According to r2SCAN meta-GGA, amorphous Zr17.9La14.3Hf3.6O64.3 (remark: a learned potential made the glass) has an ε(0) of 24.3.

At the r2SCAN meta-GGA level, amorphous Ge24Se50Te26 (remark: a learned potential made the glass) shows an ε(0) of 11.4.

At the r2SCAN meta-GGA level, amorphous Si20.7Al8.1Zr8.1O49.1N13.9 (remark: a learned potential made the glass) shows an ε(0) of 8.81.

According to r2SCAN meta-GGA, amorphous Si27.4Al7.7Ca5.2O35.8N23.9 (remark: a learned potential made the glass) has an ε(0) of 7.99.

At the r2SCAN meta-GGA level, amorphous Si21.4K6.8Al4.9Ge4.5O62.5 (remark: a learned potential made the glass) shows an ε(0) of 5.23.

According to r2SCAN meta-GGA, amorphous Si20.6Al7.4Y7Zr3.9O42.8N18.4 (remark: a learned potential made the glass) has an ε(0) of 11.0.

According to r2SCAN meta-GGA, amorphous Hf31Lu5.9O47.3N15.8 (remark: a learned potential made the glass) has an ε(0) of 22.6.

At the r2SCAN meta-GGA level, amorphous Hf31.3Ti2O66.7 (remark: a learned potential made the glass) shows an ε(0) of 19.6.

At the r2SCAN meta-GGA level, amorphous As5Te49Se46 (remark: a learned potential made the glass) shows an ε(0) of 19.8.

At the r2SCAN meta-GGA level, amorphous B23.9Al14.2Zn2.4O59.5 (remark: a learned potential made the glass) shows an ε(0) of 5.84.

At the r2SCAN meta-GGA level, amorphous gallium-silicon-selenium (30 at.% Ga, 15 at.% Si and 55 at.% Se) (remark: a learned potential made the glass) shows an ε(0) of 10.9.

At the r2SCAN meta-GGA level, amorphous Zn44Ge30W20In6 oxide (remark: a learned potential made the glass) shows an ε(0) of 10.9.

According to r2SCAN meta-GGA, amorphous SiTe3 (remark: a learned potential made the glass) has an ε(0) of 14.7.

According to r2SCAN meta-GGA, amorphous Zr51Ti32Ba17 oxide (remark: a learned potential made the glass) has an ε(0) of 21.5.

At the r2SCAN meta-GGA level, amorphous indium-selenium (11 at.% In and 89 at.% Se) (remark: a learned potential made the glass) shows an ε(0) of 11.3.

According to r2SCAN meta-GGA, amorphous Ti28.3Bi3.3W1.7O66.7 (remark: a learned potential made the glass) has an ε(0) of 29.4.

At the r2SCAN meta-GGA level, amorphous antimony-selenium-sulfur (39 at.% Sb, 27 at.% Se and 34 at.% S) (remark: a learned potential made the glass) shows an ε(0) of 19.9.

According to r2SCAN meta-GGA, amorphous Si26.9B6.8Al6.4O32.3N27.5 (remark: a learned potential made the glass) has an ε(0) of 6.85.

At the r2SCAN meta-GGA level, amorphous Al39Hf37Zr24 oxide (remark: a learned potential made the glass) shows an ε(0) of 17.2.

According to r2SCAN meta-GGA, amorphous Si21.3Al7.6Ba7.2Ca4O49.1N10.8 (remark: a learned potential made the glass) has an ε(0) of 8.79.

At the r2SCAN meta-GGA level, amorphous antimony-tellurium-sulfur (40 at.% Sb, 28 at.% Te and 32 at.% S) (remark: a learned potential made the glass) shows an ε(0) of 33.4.

According to r2SCAN meta-GGA, amorphous boron-carbon-nitrogen (50 at.% B, 18 at.% C and 32 at.% N, mass density 2.855 g cm⁻³) (remark: a learned potential made the glass) has an ε(0) of 10.2.

At the r2SCAN meta-GGA level, amorphous Si26.8Zr9.3B2.7O30.6N30.6 (remark: a learned potential made the glass) shows an ε(0) of 9.93.

At the r2SCAN meta-GGA level, amorphous B17.7Si12.1Al10.5O45.9N13.7 (remark: a learned potential made the glass) shows an ε(0) of 5.68.